Calculations on orthorhombic Mo₂Co₃Si₄ (Imm2) ((001)-plane biaxial strain: +1.2%) with MACE-MPA-0 (machine-learned potential) yield an E(ε) − E(0) of 3.312 meV/atom and an average in-plane normal stress (+ tensile, − compressive) of 3.149 GPa. Calculations on SmScSi (I4/mmm) (-1.2% biaxial strain in the (100) plane) with SevenNet-l3i5 (machine-learned potential) yield an E(ε) − E(0) of 2.097 meV/atom and an average in-plane normal stress (+ tensile, − compressive) of -1.191 GPa. With DFT-PBEsol, we obtain for chalcopyrite ZnSnP2 (I-42d) (+3% biaxial strain in the (110) plane) an E(ε) − E(0) of 18.00 meV/atom and an average in-plane normal stress (+ tensile, − compressive) of 4.261 GPa. With CHGNet 0.3.0+D3(BJ) (machine-learned potential), we obtain for delta-gallium selenide (P6₃mc) (applied [1-100]–[11-20] shear of +3%) an E(ε) − E(0) of 0.625 meV/atom and a shearing stress of 0.382 GPa.